DFT results

- diamond cubic Si, Au–Al defect pair (AuSi–AlSi), charge +1, spin 1/2, about Cs symmetry, nucleus: Si with 4 Si at 2.33 to 2.36 Å, 6.17 Å from the atom with the most spin, mean of 2 alike: PBEsol on HSE06 geometries spin density integrated over the atom's Voronoi cell 0.025 electrons
- 4H-SiC (space group P63mc), Mn on Si's site, 4H polytype, charge -2, spin 5/2, on the hexagonal site of Si, about C3v symmetry, nucleus: C with 3 Si at 1.81 to 1.82 Å and 1 Mn at 2.07 Å, 2.07 Å from the atom with the most spin: r2SCAN on HSE06 geometries spin density integrated over the atom's Voronoi cell 0.050 electrons